Calculations on In3GaSe2S2 (space group R3m) with PBE+D3(BJ) yield a volume of 26.4 Å^3/atom.

Calculations on Pb2ZrSnO6 (space group Fm-3m, no. 225) (in the unit cell of Ba2ZrSnO6) with rSCAN yield a calculated direct band gap of 2.912 eV.